Calculated properties

| formula | space group | system | method | remark | result |
|---|---|---|---|---|---|
| 180° domain wall on (010) in polar orthorhombic (Pca21) ZrO2 | - | locally Pbca wall with reversed tetragonal pattern and polar layers in register, biaxial strain -3% across the polar axis | r²SCAN+rVV10 | - | mean bond length of Zr (at the moving wall's transition state) 2.170 Å |
| Al(CH3CH(CH2)CH3)2(hfac) adsorbed on Al/Cu-terminated θ-CuAl2(101) | - | hfac: hexafluoroacetylacetonate | r²SCAN+rVV10//rev-vdW-DF2 | the same calculation in rev-vdW-DF2 missed its lab check on binding energies; the surface itself rearranges | harmonic free energy of adsorption at 10 Pa (200 °C) -0.53 eV; harmonic free energy of adsorption at 10 Pa (300 °C) -0.20 eV; harmonic free energy of adsorption at 10 Pa (400 °C) 0.13 eV |
| pristine (110) facet of Nb | - | ordered monolayer of the thiol C8H18S (R-SH → RS* + ½ H2, R = octyl), 3.72 molecules/nm², 2 per cell | rev-vdW-DF2 | - | number of gauche bonds in the tails 0 per cell; mean number of bonds to the surface 4 per molecule; mean bond length from the molecule's S to the surface's Nb 2.60 Å |
| the reaction Ru(CH2CHCHCH2)(CO)3* → Ru(CO)3* + CH2CHCHCH2* on Ru(0001) precovered with 10.1 O per nm² | - | 1.59 nm² cell | harmonic transition-state theory on optB88-vdW//rev-vdW-DF2 | the same calculation in rev-vdW-DF2 missed its lab check on clean surfaces' barriers; a ligand is bound by another atom than usual; the barrier may be too high, as the path starts above the reactants' lowest state; only an estimate, as no saddle converged; may be too fast, as any rise to the separated fragments isn't counted | log10 of the forward rate constant in s⁻¹ (200 °C) 11.4; log10 of the forward rate constant in s⁻¹ (300 °C) 12.3; log10 of the forward rate constant in s⁻¹ (400 °C) 12.9 |
| Al(N(CH3)2)(EtCp) adsorbed on Al/Ru-terminated RuAl(110) | - | - | optB88-vdW//rev-vdW-DF2 | the same calculation in rev-vdW-DF2 missed its lab check; an adsorbate's ring lies on the surface, and has nearly left its metal; some starts fell apart, so it may be short-lived | formation energy (against Al(s), CH4(g), NH3(g) and H2(g)) 5.36 eV |
| first transition state in the aqueous cleavage of the Si-O bond of Si(OH)3-OCH3 (a cluster model of deposited SiO2) by water (helped by H3PO4) | - | 3 further explicit waters, etchant at 1 mol/L, associative path; at this point: Si-O forms and H transfer | ωB97M-V/SMD//B3LYP-D4 | - | Si-O Wiberg bond order (bond to the leaving group) 0.49; intrinsic atomic orbital charge on the central Si 1.89 e; intrinsic atomic orbital charge on the leaving O -0.62 e; Si-O Wiberg bond order (forming bond) 0.30 |
| (101) face of α-cristobalite (SiO2) bearing 4.9 single silanols (≡Si–OH) per square nanometre | - | reaction O-H* + AlH3(NMe3) → O-AlH2(NMe3)* + H2 (first ligand exchange), slab area 1.63 nm² per cell | RPBE//r²SCAN+rVV10 | r2SCAN+rVV10 missed its lab check on barriers | activation barrier (largest rise from a minimum to a saddle) 0.65 eV; transition-state energy (relative to the separated reactants) 0.56 eV; reverse barrier (largest rise from a minimum to a saddle) 1.76 eV |
| gas-phase ligand exchange via proton transfer GaF3 + HN(CH3)2 → Ga(N(CH3)2)F2 + HF | - | - | collision-limit rate theory on ωB97M-V//ωB97X-D3(BJ) | this method missed its lab check on rates; no saddle was found, and the real rate may be far lower; the pair may be trapped as a complex | log10 of an upper bound on the rate constant in cm³ molecule⁻¹ s⁻¹ (100 °C, high-pressure limit) -13.1; log10 of an upper bound on the rate constant in cm³ molecule⁻¹ s⁻¹ (200 °C, high-pressure limit) -12.5; log10 of an upper bound on the rate constant in cm³ molecule⁻¹ s⁻¹ (300 °C, high-pressure limit) -12.0; log10 of an upper bound on the rate constant in cm³ molecule⁻¹ s⁻¹ (400 °C, high-pressure limit) -11.7 |
| ordered Hf0.5Zr0.5O2 | Pc | tantalum dopant on a hafnium site adjacent to a hydrogen interstitial defect (Ta_Hf–H_i), total magnetic moment 1 μB for q = -1 and 0 μB for q = -2, metastable configuration at q = -2 | HSE06 + one-dimensional multiphonon theory | a lower electronic state was found; such values missed their lab check badly, and real capture can be far faster | direct multiphonon capture cross-section at 300 K (electron capture at charge -1) 3.7e-18 cm²; direct multiphonon capture cross-section at 150 K (electron capture at charge -1) 1.1e-19 cm²; direct multiphonon capture cross-section at 450 K (electron capture at charge -1) 1.7e-17 cm²; direct multiphonon capture coefficient at 300 K (electron capture at charge -1) 3.2e-11 cm³/s; activation energy of the capture cross-section near 300 K (electron capture at charge -1) 0.11 eV |
| B4C | Cm | argon interstitial defect (Ar_i), under the most favourable growth conditions for the dopant, Δμ_Ar = 0 eV relative to the elemental phase | r²SCAN with HSE06 band edges | a lower state may be missing; not checked against measurements | formation energy with Fermi level at valence band top (charge +1) 10.35 eV; formation energy with Fermi level at valence band top (charge -1) 15.26 eV |
| interstitial Si near the interface of SiO2 on Si(001) (model 3) | - | 5.4 Å into the Si from interface 1, bonded to 4 Si at charge +2, bonded to 4 Si at charge -1 | HSE06 | one site in one model; a metastable level; its depth differs with its charge; this method missed its lab check; includes rebonding | vertical level above valence band of Si (charge +1 to +2) 0.25 eV; relaxation energy after the vertical transition (charge +1 to +2) 0.34 eV; mass-weighted displacement ΔQ between the charge states (+2/+1) 22.6 amu^½ Å |
| rock-salt MgO | - | aluminum dopant on a magnesium site adjacent to a boron dopant on a magnesium site (Al_Mg–B_Mg), charge +1, Cs symmetry, local vibrational mode: the 3rd highest of 3 | r2SCAN | its lab check passed, but had no case like this | isotope shift of the harmonic wavenumber (¹⁰B in place of ¹¹B at the defect's B) 21.6 cm-1; isotope shift of the harmonic wavenumber (¹⁸O in place of ¹⁶O at an O 1.55 Å from the defect's B) -4.6 cm-1 |
| aqueous cleavage of the Ti-N bond of Ti(NH2)3-NHTi(NH2)3 (a cluster model of a nitrogen-rich nitride of Ti) by acid hydrolysis with H3O⁺ | - | extra explicit H2O: 3, etchant: 1 mol/L, reaction type: hydrolysis | ωB97M-V/C-PCM//B3LYP-D4 | this method missed its lab check; includes the metal's uptake of water; the metal may hold too few waters; forms with a further bridge, which can be much lower, were left out | Gibbs energy of the reactant complex relative to the separated reactants (25 °C) -501.0 kJ/mol; Gibbs energy of the transition state relative to the separated reactants (Ti-N breaks, 25 °C) -451.8 kJ/mol; Gibbs energy of the product complex relative to the separated reactants (25 °C) -483.3 kJ/mol |
| Ru/o-ZrO2/Ru stack in short circuit ((001)-oriented Pca2_1 film, (0001)-oriented metal) | - | 8 cation planes thick, hcp Ru strained to fit the film, abrupt single-domain model, polarization counted from cubic fluorite, polarized from bottom to top, with one O moved from the film's outermost layer into the electrode at the top interface, one per 80 Å², neutral cell | r²SCAN+rVV10 | this method missed its lab check; the electrode is strained by up to 5.5%; includes a slide or shear of the stack | energy to move that O into the electrode 4.19 eV |
| hexagonal GaN | - | beryllium dopant on a gallium site (Be_Ga), charge 0, spin 1/2, about C3v symmetry, nucleus: N with 4 Ga at 1.95 Å, 2.99 Å from the atom with the most spin, mean of 3 alike | HSE06 | - | principal ¹⁴N hyperfine value (smallest in size) 1.56 MHz; principal ¹⁴N hyperfine value (middle in size) 1.60 MHz; principal ¹⁴N hyperfine value (largest in size) 9.07 MHz; core-polarization part of the isotropic ¹⁴N hyperfine coupling -2.40 MHz |
| bixbyite Y2O3 exposing an adsorbate-free (111) plane | - | C atom (in C5HF6O2; bonded to H and 2 C) of reacted hexafluoroacetylacetone (enol) (split into C5HF6O2 (on Y) and H (on O)), adsorbate coverage of 0.52 per nm² | r²SCAN on r²SCAN+rVV10 geometries | other products may be lower; less sure, as electrons probably drifted into a level that the hole pulls down | Bader charge of C (with the core hole, counting its charge) -1.24 e; adsorbate's gain of Bader electrons with the core hole (which overstates the charge transfer) 0.23 |
| Si(110) with all other surface sites terminated by H | - | reaction SnH3* + H* → SnH2* + H2(g) (elimination from an adsorbed fragment; the group's H leaves with the other site's H) at two bonded surface atoms (Ge-SnH3 and Ge-H), slab area 1.25 nm² per cell | HSE06-D3(BJ)//r²SCAN+rVV10 | not checked against measurements; the path's product lies well above the lowest | reaction energy (to the separated products) 1.48 eV; reaction energy (to the adsorbed products, before desorption) 1.36 eV; desorption energy of the gaseous product 0.12 eV |
| a-InGaO (In:Ga = 3:1) | - | O atom (bonded to 2 In and 1 Ga; 2.57 Å from the defect) (the lower in coupling of 2 such) at interstitial H (charge +1; as a hydroxyl; nearest metals In at 2.7 Å, In at 2.7 Å, In at 2.8 Å, Ga at 3.1 Å and In at 3.5 Å) | HSE06 on r²SCAN geometries | such values missed their lab check; a learned potential made the glass | quadrupole coupling C_Q of ¹⁷O 4.00 MHz |
| SiH3 adsorbed on Co/Si-terminated CoSi(100) precovered with 3.4 CO per nm² | - | 1.17 nm² cell | rev-vdW-DF2 | this method missed its lab check on clean surfaces | formation energy (against SiH4(g) and H2(g)) -1.31 eV; change in adsorption energy from the clean surface (positive if weaker) -0.11 eV |
| In-Ga-Zn oxide (amorphous, 3:1:1 metal atomic ratio) | - | In atom (bonded to 6 O; 3.85 Å from the defect) at an O vacancy holding one H (charge -1; as H on metal; the missing O was bonded to 4 In; nearest metals In at 2.2 Å, In at 2.3 Å, In at 2.5 Å, In at 2.6 Å and Ga at 3.5 Å) | r2SCAN | not checked against measurements; a learned potential made the glass; it may ionize in a larger cell; metals trap two of the electrons, and in HSE06 such forms are almost never as stable as charge +1; without the cell's charged background, about 0.2 eV higher per unit of positive charge; with the core hole its sign may differ | initial-state In 1s binding-energy shift (relative to its element's mean in the defect-free film) 0.03 eV; initial-state In 1s binding-energy shift (relative to the same atom without the defect) 0.05 eV |
| BN | F-43m | O on N's site next to a vacancy of B, charge 0, spin 1, about C3v symmetry, nucleus: O with 3 B at 1.53 Å, part of the defect, 2.8 Å from the atom with the most spin | DD-PBE0 on HSE06 geometries | - | isotropic ¹⁷O hyperfine coupling a 3.89 MHz; axial ¹⁷O hyperfine coupling b (A∥ = a + 2b) 0.07 MHz; quadrupole coupling eQVzz/h of ¹⁷O 8.27 MHz; net spin on the atom (in its Voronoi cell) 0.002 electrons |
| polar o-HfO2 co-doped on the cation sublattice with La (6.25%) and Nb (6.25%) | - | epitaxial constraint: polar phase (001), biaxial strain -2%, orientation of lowest energy for this phase, 1 SQS, Hf28La2Nb2O64 | r2SCAN | not checked against measurements | shortest edge of the pseudocubic cell 4.969 Å; middle edge of the pseudocubic cell 5.171 Å; longest edge of the pseudocubic cell 5.296 Å |
| gaseous AlCl2(OH2) | - | name: aquadichloroaluminium | G0W0@ωB97X-D3(BJ)//ωB97X-D3(BJ) | not checked against measurements | binding energy of occupied level 7 (counted from the highest, with levels of like energy grouped) 13.0 eV; binding energy of occupied level 8 (counted from the highest, with levels of like energy grouped) 13.8 eV; binding energy of occupied level 9 (counted from the highest, with levels of like energy grouped) 14.1 eV; binding energy of occupied level 10 (counted from the highest, with levels of like energy grouped) 16.1 eV; binding energy of occupied level 11 (counted from the highest, with levels of like energy grouped) 18.3 eV; binding energy of occupied level 12 (counted from the highest, with levels of like energy grouped) 21.5 eV |
| ZrSiO4 | I41/amd | F on O's site next to P on Si's site, charge -1, spin 1/2, about C1 symmetry, nucleus: P with 3 O at 1.62 to 1.65 Å, part of the defect, 3.06 Å from the atom with the most spin | DD-PBE0 on HSE06 geometries | this charge is never the stable one; the isotropic part lacks core polarization | isotropic ³¹P hyperfine coupling a 269 MHz; axial ³¹P hyperfine coupling b (A∥ = a + 2b) 11.3 MHz |